| crystal | symmetry | system | method | result |
|---|---|---|---|---|
| Hf$_{2}$N$_{2}$Te | P$\bar{3}$m1, no. 164 | temperature: 300 | Boltzmann equation in PET-MAD, on a structure that the potential relaxed and DFT didn't | κ$_{C}$/(κ$_{P}$ + κ$_{C}$) at 300 K (phonon BTE, ML potential) 1 %; proportion of heat-carrying phonon scattering due to 4-phonon interactions at 300 K (Peierls-Boltzmann equation, machine-learning force field) 13 %; phonon mean free path at 50% cumulative lattice thermal conductivity at 300 K (BTE, machine-learning potential) 21.4 nm |
| ZnReN$_{3}$ | Cc, no. 9 | temperature: 300, grain: 50 | Boltzmann equation in PET-MAD, on a structure that the potential relaxed and DFT didn't | κ$_{C}$/(κ$_{P}$ + κ$_{C}$) at 300 K (phonon BTE, ML potential) 2 %; proportion of heat-carrying phonon scattering due to 4-phonon interactions at 300 K (Peierls-Boltzmann equation, machine-learning force field) 14 %; phonon mean free path at 50% cumulative lattice thermal conductivity at 300 K (BTE, machine-learning potential) 40.2 nm; mean phonon thermal conductivity κ$_{ph}$ at 300 K and 50 nm grain size from the Boltzmann transport equation with a machine-learned interatomic potential 2.71 W m-1 K-1 |
| MgAuScS$_{3}$ | P3m1, no. 156 | temperature: 300 | Boltzmann equation in PET-OMAD, on a structure that the potential relaxed and DFT didn't | κ$_{C}$/(κ$_{P}$ + κ$_{C}$) at 300 K (phonon BTE, ML potential) 7 %; proportion of heat-carrying phonon scattering due to 4-phonon interactions at 300 K (Peierls-Boltzmann equation, machine-learning force field) 13 %; phonon mean free path at 50% cumulative lattice thermal conductivity at 300 K (BTE, machine-learning potential) 10.1 nm |
| Rb$_{2}$LiCl$_{3}$ | Pnma, no. 62 | temperature: 300 | Boltzmann equation in PET-MAD, on a structure that the potential relaxed and DFT didn't | κ$_{C}$/(κ$_{P}$ + κ$_{C}$) at 300 K (phonon BTE, ML potential) 25 %; proportion of heat-carrying phonon scattering due to 4-phonon interactions at 300 K (Peierls-Boltzmann equation, machine-learning force field) 11 %; phonon mean free path at 50% cumulative lattice thermal conductivity at 300 K (BTE, machine-learning potential) 8.0 nm |
| CsNbMoN$_{4}$ | P6$_{3}$, no. 173 | temperature: 300 | Boltzmann equation in PET-OMAD, on a structure that the potential relaxed and DFT didn't | κ$_{C}$/(κ$_{P}$ + κ$_{C}$) at 300 K (phonon BTE, ML potential) 25 %; proportion of heat-carrying phonon scattering due to 4-phonon interactions at 300 K (Peierls-Boltzmann equation, machine-learning force field) 24 %; phonon mean free path at 50% cumulative lattice thermal conductivity at 300 K (BTE, machine-learning potential) 2.4 nm |
| CaIn$_{2}$Te$_{4}$ | Cccm, no. 66 | temperature: 300 | Boltzmann equation in PET-MAD, on a structure that the potential relaxed and DFT didn't | κ$_{C}$/(κ$_{P}$ + κ$_{C}$) at 300 K (phonon BTE, ML potential) 20 %; proportion of heat-carrying phonon scattering due to 4-phonon interactions at 300 K (Peierls-Boltzmann equation, machine-learning force field) 11 %; phonon mean free path at 50% cumulative lattice thermal conductivity at 300 K (BTE, machine-learning potential) 7.1 nm |
| LaWN$_{3}$ | R3c, no. 161 | temperature: 300, grain: 50 | Boltzmann equation in PET-MAD, on a structure that the potential relaxed and DFT didn't | κ$_{C}$/(κ$_{P}$ + κ$_{C}$) at 300 K (phonon BTE, ML potential) 5 %; proportion of heat-carrying phonon scattering due to 4-phonon interactions at 300 K (Peierls-Boltzmann equation, machine-learning force field) 5 %; phonon mean free path at 50% cumulative lattice thermal conductivity at 300 K (BTE, machine-learning potential) 36.2 nm; mean phonon thermal conductivity κ$_{ph}$ at 300 K and 50 nm grain size from the Boltzmann transport equation with a machine-learned interatomic potential 5.39 W m-1 K-1 |
| BaIBr | Pnma, no. 62 | temperature: 300 | Boltzmann equation in PET-MAD, on a structure that the potential relaxed and DFT didn't | κ$_{C}$/(κ$_{P}$ + κ$_{C}$) at 300 K (phonon BTE, ML potential) 15 %; proportion of heat-carrying phonon scattering due to 4-phonon interactions at 300 K (Peierls-Boltzmann equation, machine-learning force field) 14 %; phonon mean free path at 50% cumulative lattice thermal conductivity at 300 K (BTE, machine-learning potential) 8.1 nm |